DFT results

* free-standing (0001)-cut membrane of corundum-structured Al₂O₃ (R-3c) comprising 7 cationic layers, indexed on a 4.8 × 4.8 × 13.0 Å cell, 2×2 cell, bare, doped with 1 La for Al per 78 Å² cell, dopants in the middle layers: r2SCAN on r2SCAN+rVV10 geometries (remark: not checked against measurements) solution energy (taking up hexagonal La2O3 and giving off corundum) 4.700 eV per La, abs. change in face-to-face E_vac offset (doped vs. undoped) 0.65 eV